When a neutral Zr antisite on the Ti site (ZrTi) (site 1 of 3) in monoclinic N6NbTi3Zr2 (#6) (simulation box of 24 atoms) is calculated with GGA-PBEsol, the density of states within about 0.4 eV of the Fermi level is 0.366 states/eV per atom. When a neutral Rh vacancy (site 3 of 3) in Rh5Sn (Cmmm) (36-atom cell) is calculated with GGA-PBEsol, the density of states within about 0.4 eV of the Fermi level is 1.199 states/eV per atom. We ran r²SCAN0 on P substituting for O (next to 4 La) in La2SnO5 (Pbam) (1 in 20) and found that its theoretical widest gap near the Fermi level is 2.749 eV, its theoretical gap between filled and empty levels is 2.749 eV, its net spin moment of the cell is 1 μB and its largest spin moment on one atom is 0.555 μB. When rhombohedral Pd2PtSc4Zn (#166) is calculated with GAM, the density of states within about 0.4 eV of the Fermi level is 0.859 states/eV per atom. When Ga substituting for Pb (site 2 of 3) in Pb3Sn2HgTe6 (Pm) (1 in 6) is calculated with r²SCAN, the lattice constant a is 7.848 Å, the lattice constant b is 4.481 Å, the lattice constant c is 11.06 Å, the mean distance from the doped site to its 6 nearest neighbours is 3.089 Å and the change in volume per atom is -2.886 %. When monoclinic Ir3Mo8Nb4Rh (#8) is calculated with PET-MAD-S 1.6 (machine-learned potential), the energy of formation is -0.21 eV/atom. When the (111) surface of Mg6Si2N (Fm-3m) (14.6 Å film) is calculated with GGA-PBEsol, the surface energy is 0.81 J/m2. When orthorhombic ClCs4I3 (#65) is calculated with GGA-PBEsol, the theoretical widest gap near the Fermi level is 3.864 eV and the theoretical gap between filled and empty levels is 3.864 eV. As measured, undoped GaAs (zincblende, F-43m) has a band gap of 1.43 eV. We ran HSE on Hf substituting for Ga in wurtzite GaAs (P63mc) (6.25% Hf) (remark: doubtful: the moment doesn't fit the electron count, so bands are partly filled on this k-mesh) and found that its theoretical widest gap near the Fermi level is 1.426 eV, its theoretical gap between filled and empty levels is 0.000 eV, its net spin moment of the cell is 0.750 μB and its largest spin moment on one atom is 0.223 μB. We ran r²SCAN on a tetragonal Nb2ScSi2(100) slab (#127) (13.7-Å-thick slab) and found that its mean distance to the nearest neighbour is 2.567 Å, its distance between the film's outermost nuclei is 12.33 Å and its shortest distance between two atoms is 2.430 Å. We ran LDA on Ti3Cu2AgS8 (R-3m) and found that its energy of formation is -1.03 eV/atom. When triclinic Mg2Pb2Se3Te (#1) is calculated with GGA-PBEsol (remark: doubtful: it relaxed to a cell whose proportions differ from the given one's by over 8%), the bulk modulus is 34 GPa.